Computed values

Within HSE06 on r2SCAN geometries, a Zn atom (bonded to 5 O; 3.69 Å from the defect) at interstitial H (charge -1; as H on metal; nearest metals In at 1.9 Å, Ga at 2.0 Å, Zn at 2.6 Å, Ga at 3.1 Å and Zn at 3.4 Å) in amorphous InGaZnO4 (remark: such values missed their lab check; a learned potential made the glass; usually not the lowest form at this charge; the sign means little, as η is near 1) is found to have a quadrupole coupling C_Q of ⁶⁷Zn of 18.5 MHz.